Computed values

Q: What does r2SCAN give for Ag9Zn2Al (#123)?
A: The bulk modulus is 107 GPa.

Task: estimate the r2SCAN result for LaIrCu4 (Cmmm).
Answer: bulk modulus 137 GPa

Task: estimate the r2SCAN result for Mg3PdAu (Cmcm).
Answer: bulk modulus 76 GPa

Task: estimate the r2SCAN result for HfPd6Sb (#123).
Answer: bulk modulus 175 GPa

Q: What does r2SCAN give for Ti5TaPt2 (#115)?
A: The bulk modulus is 171 GPa.

Q: What does r2SCAN give for SrYAu2Ga4 (Amm2)?
A: The bulk modulus is 83 GPa.

Task: estimate the r2SCAN result for K4PbPu3O12 (#229).
Answer: bulk modulus 99 GPa

Q: What does r2SCAN+rVV10 give for C22H30O4S2Si2 (#2)?
A: The bulk modulus is 12 GPa.

Task: estimate the r2SCAN result for MnNi6Ga (P4/mmm).
Answer: bulk modulus 193 GPa

Task: estimate the r2SCAN result for SrY3(BO3)4 (#155).
Answer: bulk modulus 115 GPa

Task: estimate the r2SCAN result for Hf2Pd4ZnAl (#164).
Answer: bulk modulus 163 GPa

Q: What does r2SCAN give for MnRhGe (#46)?
A: The bulk modulus is 155 GPa.

Task: estimate the r2SCAN result for CaY4In5 (#123).
Answer: bulk modulus 55 GPa

Q: What does r2SCAN give for LaCuPb (#194)?
A: The bulk modulus is 66 GPa.

Task: estimate the r2SCAN result for Zr5TiRh6 (C2/m).
Answer: bulk modulus 177 GPa

Task: estimate the r2SCAN+U result for Cr2TiO5 (Cmcm).
Answer: bulk modulus 191 GPa